Simulation summary

An O atom (neighbours Zn at 1.98 Å (which has 4 O), Zn at 1.99 Å (4 O), In at 2.24 Å (6 O), In at 2.38 Å (6 O)) in a-In–Ga–Zn–O with cation ratio In:Ga:Zn = 5:1:3 (defect-free, quenched sample 1, 1 eV broadening, energy scale calibrated to ZnO's measured peak) was studied in r²SCAN with half a core hole (remark: such values missed their lab check; a learned potential made the glass), where its oxygen K-edge XAS onset (0.25 Mb cross-section threshold) equals 531.25 eV, its center of gravity of the O K-edge absorption from 528 to 548 eV equals 538.29 eV, its O K-edge XAS peak position (1st of 3 peaks) equals 533.6 eV, its energy position of oxygen K-edge XANES peak 2 of 3 equals 537.7 eV and its energy position of peak 3 of 3 in the O K-edge absorption spectrum equals 542.4 eV.